According to r2SCAN+D3(BJ), a nanosheet of 10H-lead diiodide (2 layers) has a conduction band minimum below the vacuum level of 3.7 eV.

At the BLYP level, the (010) facet of GeSc₂SeTe₃ in Imm2, #44 (8.8 Å film) shows a conduction band minimum below the vacuum level of 3.7 eV.

According to HSE06@PBE, the (100) facet of tantalum(V) oxide (Ta₂O₅) in Cmmm, #65 (3.9 Å film) has a conduction band minimum below the vacuum level of 3.2 eV. Experiment gives Ta2O5 (phase not stated) an electron affinity of 3.2 eV.

At the DFT-LDA level, a sheet of BiSbSe2Te in R3m (2 layers) (remark: doubtful) shows a conduction band minimum below the vacuum level of 4.7 eV.

At the RPBE level, the (101̄1) facet of ilmenite-type magnesium metagermanate in R3̄, #148 (8.2 Å film) shows a conduction band minimum below the vacuum level of 3.8 eV.

According to GGA-PBEsol, the (100) facet of lithium calcium orthosilicate (Li₂CaSiO₄) in I4̄2m, #121 (12.6 Å film) has a conduction band minimum below the vacuum level of 3.0 eV.

According to GGA-PBEsol, a (100) slab of zirconium oxide (ZrO₂) (about 8 Å thick, with S for the outermost O) has a conduction band minimum below the vacuum level of 5.2 eV.

At the HSE level, the (001) surface of SnGeO4 in P21/c (9.8 Å film) shows a conduction band minimum below the vacuum level of 6.4 eV.

According to GGA-PBEsol, the (110) surface of beta-Mg2P2O7 in C2/m (15.0 Å film) has a conduction band minimum below the vacuum level of 2.3 eV.

At the GGA-PBEsol level, the (100) surface of Ga2NP in Pmn21 (5.2 Å film) shows a conduction band minimum below the vacuum level of 4.1 eV.

According to PBE0@PBE, the (112̄0) facet of aluminium oxide (Al₂O₃) in R3m, #160 (10.6 Å film) has a conduction band minimum below the vacuum level of 2.5 eV. In the lab, Al2O3 (phase not stated) shows an electron affinity of 1.35 eV.

According to MS2, the (001) facet of lithium fluoride (LiF) (9.8 Å film) has a conduction band minimum below the vacuum level of 0.6 eV. Measurements on LiF (Fm-3m) find an electron affinity of 1 eV (nanostructure, 15 nm nanocrystalline film on Si(001), not epitaxial, (e).

At the GGA-PBEsol level, the (112̄0) facet of B₂AlAsSb₂ in P3m1, #156 (7.6 Å film) shows a conduction band minimum below the vacuum level of 4.5 eV.

At the HSE level, the (112̄0) facet of InGaSb₂ in P3m1, #156 (4.5 Å film) shows a conduction band minimum below the vacuum level of 3.5 eV.

At the DFT-LDA level, a nanosheet of gold monobromide (AuBr) in P4₂/ncm, #138 (5 layers) shows a conduction band minimum below the vacuum level of 4.1 eV.

At the HSE06@PBE level, the (001) facet of rocksalt yttrium mononitride in Fm3̄m, #225 (22.1 Å film) shows a conduction band minimum below the vacuum level of 2.6 eV.

At the DFT-LDA level, the (100) surface of tetragonal YOF in P4/nmm (3.8 Å film) shows a conduction band minimum below the vacuum level of 1.8 eV.

According to BLYP+D3(BJ), a (110) film of InP (about 12 Å thick, with Sb for the outermost P) has a conduction band minimum below the vacuum level of 3.3 eV.

According to r2SCAN+rVV10, the (0001) facet of beta-trisilicon tetranitride (7.3 Å film) has a conduction band minimum below the vacuum level of 3.8 eV. When Si3N4 (amorphous) is measured, the electron affinity is 2.1 eV.

According to GGA-PBEsol, the (112̄0) facet of ScZnInO₄ in R3m, #160 (8.5 Å film) has a conduction band minimum below the vacuum level of 3.5 eV.

According to GGA-PBEsol, the (11-20) surface of GaAlN2 in P3m1 (7.9 Å film) has a conduction band minimum below the vacuum level of 3.7 eV.

At the GGA-PBE level, a nanosheet of Pb₂Sn₂I₇Br (remark: doubtful) shows a conduction band minimum below the vacuum level of 4.0 eV.

At the GGA-PBEsol level, the (001) facet of β-tin(II) fluoride in P2₁2₁2₁, #19 (12.4 Å film) shows a conduction band minimum below the vacuum level of 2.2 eV.

At the LDA+U level, the (010) facet of TaVO₅ in P2₁/m, #11 (7.4 Å film) shows a conduction band minimum below the vacuum level of 5.0 eV.

According to rVV10, a nanosheet of GeBi₂Te₄ in R3m, #160 (1 layer) (remark: doubtful) has a conduction band minimum below the vacuum level of 4.5 eV.

According to HSE06@PBE, the (11-20) surface of GaAlP2 in R3m (5.8 Å film) has a conduction band minimum below the vacuum level of 4.9 eV.

According to DFT-LDA, the (100) facet of SiGe₅ in I4̄m2, #119 (4.0 Å film, hydrogen-capped) has a conduction band minimum below the vacuum level of 2.5 eV.

At the GGA-PBEsol level, the (110) facet of rocksalt caesium chloride in Fm3̄m, #225 (7.5 Å film) shows a conduction band minimum below the vacuum level of 1.4 eV.

At the GGA-PBEsol level, the (100) facet of InAlP₂ in P4̄m2, #115 (18.0 Å film) shows a conduction band minimum below the vacuum level of 4.4 eV.

At the GGA-PBE level, the (112̄0) facet of MgPbSSe in R3m, #160 (4.0 Å film) shows a conduction band minimum below the vacuum level of 2.8 eV.

At the r²SCAN level, a (010) film of K2Au2GeSe4 (about 10 Å thick (on the ordered crystal's own axes)) shows a conduction band minimum below the vacuum level of 3.6 eV.

According to GGA-PBEsol, the (110) facet of lithium nitride hydride (Li₄NH) in I4₁/a, #88 (3.4 Å film) has a conduction band minimum below the vacuum level of 1.5 eV.